Computed values

Within r²SCAN on HSE06 geometries, a Cu dopant on a Ge site in rutile GeO2 (P42/mnm, no. 136) (charge +1, spin 2, about C2v symmetry, nucleus: O with 3 Ge at 1.89 to 1.90 Å, 3.43 Å from the atom with the most spin, mean of 4 alike) (remark: not a gapped ground state in this method; in a test radical the isotropic part was over 25% off the all-electron value) is found to have a ¹⁷O Fermi contact term of -1.03 MHz and a ¹⁷O dipolar hyperfine coupling T (A∥ = a_iso + 2T) of -1.93 MHz. The reaction Y(HCOO)2* + F* + HCOOH(g) → Y(HCOO)3* + HF(g) at a top Y atom (originally bonded to 8 F) on YF3(010) (1.66 nm² cell) was studied in rev-vdW-DF2//r²SCAN+rVV10 (remark: not checked against measurements; a state may be metastable), where its energy of reaction for ligand uptake equals -0.02 eV. Within r²SCAN+rVV10, the band of the antisymmetric N-C stretch of CH3 bonded to N (mixed with the rock of CH3 bonded to N; the 2nd highest in wavenumber of 3 such; one mode per cell) at the reacting site after the step Hf(NMe2)4 → Hf(NMe2)3* + NMe2* on adsorbate-free AlN(10-10) (simulation cell of 0.9 nm²) (remark: the product may have lower forms) is found to have a ⟨d⟩ of the stretching bonds of 1.466 Å, a bond-parallel Cartesian force constant k_∥ between the two bonded atoms of 18.7 eV/Å² and a band composition (share of the assigned motion) of 50 %. Within HSE06, Au on Si's site next to interstitial Li in diamond cubic Si (Fd-3m) (charge -1, spin 1/2, about C1 symmetry, nucleus: Si with 4 Si at 2.35 to 2.37 Å, 5.88 Å from the atom with the most spin) (remark: the isotropic part lacks core polarization) is found to have a ²⁹Si A-tensor principal component of least magnitude of -18.5 MHz, an intermediate-magnitude principal value of the ²⁹Si hyperfine tensor of -19.5 MHz and a ²⁹Si HF tensor principal value A_ii (largest in magnitude) of -29.7 MHz. Within HSE06 + one-dimensional multiphonon theory, a vacancy on the N sublattice in zinc-blende BN (overall spin moment 1 μB when the defect charge is 0, 0 μB when it is -1) (remark: other routes probably dominate; such values missed their lab check badly, and real capture can be far faster) is found to have a direct multiphonon hole capture cross-section at 150 K, charge state -1 of 5e-23 cm², a direct multiphonon hole capture cross-section at 450 K, charge state -1 of 1.4e-22 cm², a C_p (300 K, direct multiphonon capture, defect charge q = -1 before capture) of 6.3e-16 cm³/s and an E_a of the hole-capture cross-section σ_p(T) around 300 K (initial charge state q = -1) of 0.03 eV. Within RPBE//rev-vdW-DF2, the reaction Ir(EtCp)(cod)* + O* → Ir(cod)* + cyclo[C(CH2CH3)(O)CHCHCHCH]* on Ir(211) (cod: 1,5-cyclooctadiene) (remark: this method puts whole depositions too far uphill; an adsorbate's ring lies on the surface, and has nearly left its metal) is found to have a ΔE of reaction with adsorbates at infinite separation of -1.72 eV. Cd-doped 3C-SiC (F-43m) with 6.25% of the Si sites substituted (3.0×10²¹ cm⁻³) (periodically doped with neutral impurities, r2SCAN cell parameters from before doping, excluding SOC) was studied in TASK on r²SCAN geometries (remark: not checked against measurements; its carriers are neither clearly free nor bound; the valence band edge is ill-defined), where its calculated mean energy of the lowest minority-spin impurity band in the gap above the valence band edge equals 0.29 eV, its calculated bottom of the lowest minority-spin dopant-induced band in the gap, with respect to the VBM equals 0.10 eV, its calculated top of the lowest minority-spin impurity band in the gap above the valence band edge equals 0.89 eV, its occupancy of the lowest minority-spin impurity band in the band gap equals 90 %, its PDOS weight on Cd of the lowest minority-spin in-gap impurity state equals 21 % and its fraction of the lowest minority-spin in-gap impurity band localized on the neighbors of Cd equals 43 %. a Ga dangling bond (backed by three N) with added NH2 near the interface of Al2SiO5 on GaN(0001) (0.8 Å deep in GaN, interface 1, Ga-face (0001) GaN/Al2SiO5) was studied in r2SCAN (remark: one site in one model; the site was built around H, so may be tight; a lower structure may be missing; its depth differs with its charge; not checked against measurements), where its binding energy (positive if bound) relative to a free NH2 radical, charge +1 before and after equals 0.47 eV. Within r²SCAN+rVV10 on rev-vdW-DF2 geometries, an ordered monolayer of the carboxylic acid C7H5F9O2 (R-COOH → RCOO* + H*, R = 1H,1H,2H,2H-perfluorohexyl, H* on a surface anion) on bare m-HfO2(001) surface (1-molecule cell, 1.9 molecules/nm²) (remark: not checked against measurements; the surface may rebuild to a lower form; includes a rearrangement of the surface) is found to have a per-molecule reaction energy ΔE_r (from the uncoated surface and gaseous reactant, ΔE_r < 0 favorable) of -3.73 eV. Within LDA, wurtzite-type Zn0.67Mg0.33O containing Sc at 12.5% of cation sites and charge-balancing cation vacancies at 6.25% of cation sites (relaxed lattice parameters and positions (zero stress), one Zn23Mg16Sc6O48 SQS, no configurational averaging) (remark: not checked against measurements; functionals disagree widely) is found to have a thickness-extensional coupling factor squared, k_t² of 51.2 %. Within transition-state theory with Eckart tunneling on PBE0-D3(BJ)//ωB97X-D3(BJ), the gas-phase oxygen transfer Rh(hfac)(CO)2 + N2O → RhO(hfac)(CO)2 + N2 (hfac: hexafluoroacetylacetonate) (remark: the same calculation in ωB97M-V missed its lab check on rates; needs a change of spin, so may be far slower; a path in another spin may be far faster; a far lower saddle may exist) is found to have a log10 of the high-pressure rate constant k_∞ (cm³ molecule⁻¹ s⁻¹) on the triplet potential energy surface at T = 100 °C of -45.7, a log10 of the high-pressure rate constant k_∞ (cm³ molecule⁻¹ s⁻¹) on the triplet potential energy surface at T = 200 °C of -38.7, a log10 of the high-pressure rate constant k_∞ (cm³ molecule⁻¹ s⁻¹) on the triplet potential energy surface at T = 300 °C of -34.2 and a log10 of the high-pressure rate constant k_∞ (cm³ molecule⁻¹ s⁻¹) on the triplet potential energy surface at T = 400 °C of -30.9. Within r²SCAN+rVV10, layered hexagonal phase of ZnO with a cadmium cation fraction of 8.33%, constrained to stay flat (lattice-matched in plane to wurtzite (0001), biaxially strained by -2%, one SQS supercell (Zn44Cd4O48)) (remark: not checked against measurements) is found to have a ΔE vs. wurtzite film of 345.7 meV per formula unit. A Pt dopant on a Ga site in ordered Ga0.75Al0.25P (P-43m, no. 215) (alloy with ordered site occupancies) was studied in r2SCAN (remark: the spin is unsure), where its unpaired electron number in the q = +2 state equals 1, its unpaired electron number in the q = -2 state equals 1, its unpaired electron number in the q = -3 state equals 0.0, its Pt site-projected magnetic moment inside the PAW augmentation sphere, defect charge +2 equals 0.24 μ_B and its Pt site-projected magnetic moment inside the PAW augmentation sphere, defect charge -2 equals 0.33 μ_B. An O atom (bonded to 4 Zn at 1.88 to 1.99 Å) in amorphous multicomponent oxide with In, Ga and Zn cations in a mole ratio of 2:1:3 (pristine, quenched model 6) was studied in r²SCAN with semicore states (remark: such values missed their lab check; a learned potential made the glass), where its NQCC C_Q for ¹⁷O equals 1.54 MHz. An O atom (bonded to 1 In and 3 Zn; 2.97 Å from the defect) at an O vacancy (charge 0; the missing O was bonded to 4 Zn; nearest metals Zn at 1.6 Å, Zn at 1.7 Å, Zn at 1.8 Å, Zn at 2.0 Å and Zn at 3.4 Å) in amorphous In-Zn oxide (In:Zn = 1:5) was studied in HSE06 on r²SCAN geometries (remark: such values missed their lab check; a learned potential made the glass), where its NQCC C_Q for ¹⁷O equals 2.98 MHz. Within HSE06 ΔSCF on r²SCAN+rVV10 geometries, an O atom (bonded to H and C, and to Ti of the surface; donating an H bond to F) of intact adsorbed EtOH on fluorine-passivated anatase TiO2(101), 5.2 terminal + 5.2 bridging F per nm² (0.86 nm⁻² coverage) (remark: its lab check passed, but had no case like this) is found to have an O 1s binding energy (referenced to the vacuum level of the adsorbate-free surface, calibrated to one measured line) of 539.73 eV and an O 1s binding energy shift relative to the substrate peak of 2.19 eV. Within HSE06 ΔSCF on r²SCAN+rVV10 geometries, a C atom (in C5HF6O2; bonded to H and 2 C) of reacted hexafluoroacetylacetone (enol) (split into C5HF6O2 (on Y) and H (on O)) on bixbyite-phase Y2O3(111) after hydroxylation, with 3.1 OH/nm² in bridging positions (0.52 nm⁻² coverage) (remark: not checked against measurements; other products may be lower; less sure, as electrons probably drifted into a level that the hole pulls down) is found to have a ΔE_B(C 1s) relative to C bound to H and 2 C in gaseous H(hfac) of -2.47 eV. Within r2SCAN, a freestanding 1.58-nm-diameter nanowire oriented along the [110] direction of TiN (Fm-3m, no. 225) (Ti31N31 per period, 62 atoms in total) (remark: magnetic here, unlike the bulk, perhaps spuriously) is found to have a g(E_F), electronic density of states per atom at the Fermi level of 0.342 states/(eV atom). rock salt Al0.67Sc0.33N with Zn on 2.08% of the cation sites and O on 2.08% of the anion sites (stress-free, one quasi-random Al31Sc16ZnN47O cell) was studied in PBEsol (remark: the same calculation in HSE06 missed its lab check), where its calculated energy gap (counting any defect levels) equals 1.4 eV. An Au dopant on an Al site in sapphire (Al2O3) (charge -1, spin 1/2, about C1 symmetry, nucleus: O with 3 Al at 1.82 to 1.95 Å and 1 Au at 2.28 Å, 2.28 Å from the atom with the most spin) was studied in r²SCAN on HSE06 geometries (remark: in a test radical the isotropic part was over 25% off the all-electron value), where its ¹⁷O Fermi contact term equals -51.8 MHz and its ¹⁷O dipolar hyperfine coupling T (A∥ = a_iso + 2T) equals -17.3 MHz. A Li dopant on a Ti site in TiC (Fm-3m, no. 225) was studied in optB86b-vdW on r²SCAN geometries (remark: not checked against measurements), where its dissolution energy of Li with elemental bulk Li and Ti as reference states equals 5.99 eV. The reaction S-S + H2O → S-OH + H-S of one molecule with one S-S bond in GeS2 (amorphous) (at one 2.06 Å bond picked as typical, with the attacked S bonded to 1 S and 1 Ge, and the leaving S to 1 S and 1 Ge at an angle of 102° to the bond, in the product) was studied in r²SCAN+rVV10 (remark: a learned potential made the glass), where its distance d between the S at the site of attack and the leaving S equals 3.69 Å, its distance between the attacked S and the O of the molecule equals 1.65 Å, its d(O_molecule–H_transferred) equals 4.23 Å and its r(leaving S···transferred H) equals 1.35 Å. A surface Ta atom (bonded to 10 Ta, and to 2 Cl and W of the adsorbate; 0.2 Å above the adsorbate-free surface's top heavy atom) beside reacted WCl5 (split into ClW (on Ta) and 4 × Cl (on Ta)) on bare Ta(110) (coverage 0.81 per nm²) was studied in r²SCAN on r²SCAN+rVV10 geometries (remark: other products may be lower), where its ground-state Bader charge of Ta equals 0.57 e and its Bader charge on core-ionised Ta, counting the hole's positive charge equals -0.17 e. Within HSE06, a Sc dopant on a Hf site in ordered Hf0.5Zr0.5O2 (Pc, no. 7) (polar orthorhombic phase, Hf and Zr in alternate (001) planes, charge 0, spin 1/2, about C1 symmetry, nucleus: O with 2 Hf at 2.03 to 2.22 Å and 1 Zr at 2.16 Å, 2.58 Å from the atom with the most spin) (remark: a lower, rearranged state exists) is found to have a ¹⁷O Fermi contact term of -14.2 MHz, a ¹⁷O dipolar hyperfine coupling T (A∥ = a_iso + 2T) of -14.6 MHz, a ¹⁷O C_Q of 2.01 MHz, an EFG asymmetry parameter η of 0.77, a Voronoi spin population of the atom of 0.083 electrons and a s-orbital spin population in the atom's PAW sphere of 0.002 electrons.